Computed values

monoclinic hafnium oxide [P21/c], Pd_Hf, spin state with total moment 1 μB for defect charge -1 and 0 μB for defect charge -2, metastable form of the defect at charge -2 by HISS (remark: a lower electronic state was found; the host also self-traps holes; such barriers missed their lab check, and real ones can be far lower) -> hole capture barrier E_b (classical, CCD, initial charge state q = -2) 1.81 eV, Marcus barrier for hole capture in charge state -2 1.47 eV